The (100) surface of CeAgSi2 (Cmcm) (8.3 Å film) was studied in PBEsol, where its net magnetization equals 0.23 μB/atom.